First-principles data

La7Sn3 in C2/m was studied in DFT-r2SCAN, where its unscreened plasma frequency equals 2.33 eV, its rms electron group velocity at EF equals 2.52 ×10⁵ m/s, its resistivity–mean free path product (ρλ) equals 24.3 ×10⁻¹⁶ Ω m², its minimum plasma energy ħω_p equals 1.84 eV, its maximum Drude plasma frequency equals 2.72 eV and its ρλ along the most favorable axis equals 17.7 ×10⁻¹⁶ Ω m².
CrMn2Rh in P4/mmm was studied in DFT-r2SCAN, where its unscreened plasma frequency equals 3.77 eV, its rms electron group velocity at EF equals 5.16 ×10⁵ m/s, its resistivity–mean free path product (ρλ) equals 19.0 ×10⁻¹⁶ Ω m², its minimum plasma energy ħω_p equals 3.32 eV, its maximum Drude plasma frequency equals 4.54 eV and its ρλ along the most favorable axis equals 12.6 ×10⁻¹⁶ Ω m².
Within DFT-r2SCAN, LiBi2PtO6 in P2_1/c is found to have an unscreened plasma frequency of 1.39 eV, an rms electron group velocity at EF of 1.47 ×10⁵ m/s, a resistivity–mean free path product (ρλ) of 40.8 ×10⁻¹⁶ Ω m², a minimum plasma energy ħω_p of 1.13 eV, a maximum Drude plasma frequency of 1.64 eV and a ρλ along the most favorable axis of 32.0 ×10⁻¹⁶ Ω m².
Within DFT-r2SCAN, Rh8GeSb2 in Immm is found to have an unscreened plasma frequency of 2.83 eV, an rms electron group velocity at EF of 3.74 ×10⁵ m/s, a resistivity–mean free path product (ρλ) of 25.5 ×10⁻¹⁶ Ω m², a minimum plasma energy ħω_p of 2.46 eV, a maximum Drude plasma frequency of 3.23 eV and a ρλ along the most favorable axis of 20.2 ×10⁻¹⁶ Ω m².
Y2Ni3GaSi4 in P-4m2 was studied in DFT-r2SCAN, where its unscreened plasma frequency equals 4.66 eV, its rms electron group velocity at EF equals 6.41 ×10⁵ m/s, its resistivity–mean free path product (ρλ) equals 15.3 ×10⁻¹⁶ Ω m², its minimum plasma energy ħω_p equals 2.73 eV, its maximum Drude plasma frequency equals 5.37 eV and its ρλ along the most favorable axis equals 11.7 ×10⁻¹⁶ Ω m².
Within DFT-r2SCAN, Sc3Zr3MnTe2 in P-62m is found to have an unscreened plasma frequency of 1.70 eV, an rms electron group velocity at EF of 1.95 ×10⁵ m/s, a resistivity–mean free path product (ρλ) of 40.1 ×10⁻¹⁶ Ω m², a minimum plasma energy ħω_p of 0.81 eV, a maximum Drude plasma frequency of 2.72 eV and a ρλ along the most favorable axis of 17.6 ×10⁻¹⁶ Ω m².
BaCaMg in I4mm was studied in DFT-r2SCAN, where its unscreened plasma frequency equals 2.98 eV, its rms electron group velocity at EF equals 4.20 ×10⁵ m/s, its resistivity–mean free path product (ρλ) equals 26.0 ×10⁻¹⁶ Ω m², its minimum plasma energy ħω_p equals 2.63 eV, its maximum Drude plasma frequency equals 3.14 eV and its ρλ along the most favorable axis equals 23.1 ×10⁻¹⁶ Ω m².
CuZn2GeSe4 in I-42m was studied in DFT-r2SCAN, where its unscreened plasma frequency equals 2.03 eV, its rms electron group velocity at EF equals 2.75 ×10⁵ m/s, its resistivity–mean free path product (ρλ) equals 36.3 ×10⁻¹⁶ Ω m², its minimum plasma energy ħω_p equals 1.08 eV, its maximum Drude plasma frequency equals 2.36 eV and its ρλ along the most favorable axis equals 27.3 ×10⁻¹⁶ Ω m².
TaFe2Rh in P4/mmm was studied in DFT-r2SCAN, where its unscreened plasma frequency equals 4.41 eV, its rms electron group velocity at EF equals 4.21 ×10⁵ m/s, its resistivity–mean free path product (ρλ) equals 12.4 ×10⁻¹⁶ Ω m², its minimum plasma energy ħω_p equals 4.37 eV, its maximum Drude plasma frequency equals 4.49 eV and its ρλ along the most favorable axis equals 11.1 ×10⁻¹⁶ Ω m².
Within DFT-r2SCAN, Ti2AlSi3 in Amm2 is found to have an unscreened plasma frequency of 3.29 eV, an rms electron group velocity at EF of 4.31 ×10⁵ m/s, a resistivity–mean free path product (ρλ) of 22.2 ×10⁻¹⁶ Ω m², a minimum plasma energy ħω_p of 2.61 eV, a maximum Drude plasma frequency of 4.20 eV and a ρλ along the most favorable axis of 15.2 ×10⁻¹⁶ Ω m².
Within DFT-r2SCAN, Ca2Ag3Al2 in C2/m is found to have an unscreened plasma frequency of 3.97 eV, an rms electron group velocity at EF of 5.55 ×10⁵ m/s, a resistivity–mean free path product (ρλ) of 19.1 ×10⁻¹⁶ Ω m², a minimum plasma energy ħω_p of 2.45 eV, a maximum Drude plasma frequency of 5.09 eV and a ρλ along the most favorable axis of 13.0 ×10⁻¹⁶ Ω m².
Within DFT-r2SCAN, Ba8In2Sn in C2/m is found to have an unscreened plasma frequency of 1.01 eV, an rms electron group velocity at EF of 2.26 ×10⁵ m/s, a resistivity–mean free path product (ρλ) of 120 ×10⁻¹⁶ Ω m², a minimum plasma energy ħω_p of 0.90 eV, a maximum Drude plasma frequency of 1.12 eV and a ρλ along the most favorable axis of 104 ×10⁻¹⁶ Ω m².
Ca6Mg2O in Fm-3m was studied in DFT-r2SCAN, where its unscreened plasma frequency equals 3.02 eV, its rms electron group velocity at EF equals 3.26 ×10⁵ m/s and its resistivity–mean free path product (ρλ) equals 20.1 ×10⁻¹⁶ Ω m².
Y2NiIr in P2_1/m was studied in DFT-r2SCAN, where its unscreened plasma frequency equals 3.47 eV, its rms electron group velocity at EF equals 4.43 ×10⁵ m/s, its resistivity–mean free path product (ρλ) equals 19.2 ×10⁻¹⁶ Ω m², its minimum plasma energy ħω_p equals 2.75 eV, its maximum Drude plasma frequency equals 3.78 eV and its ρλ along the most favorable axis equals 16.2 ×10⁻¹⁶ Ω m².
LaMgZn in Pmma was studied in DFT-r2SCAN, where its unscreened plasma frequency equals 4.07 eV, its rms electron group velocity at EF equals 4.73 ×10⁵ m/s, its resistivity–mean free path product (ρλ) equals 14.6 ×10⁻¹⁶ Ω m², its minimum plasma energy ħω_p equals 3.17 eV, its maximum Drude plasma frequency equals 5.39 eV and its ρλ along the most favorable axis equals 8.59 ×10⁻¹⁶ Ω m².
Within DFT-r2SCAN, MgPd4In in Cmmm is found to have an unscreened plasma frequency of 6.41 eV, an rms electron group velocity at EF of 8.55 ×10⁵ m/s, a resistivity–mean free path product (ρλ) of 11.0 ×10⁻¹⁶ Ω m², a minimum plasma energy ħω_p of 6.16 eV, a maximum Drude plasma frequency of 6.86 eV and a ρλ along the most favorable axis of 9.81 ×10⁻¹⁶ Ω m².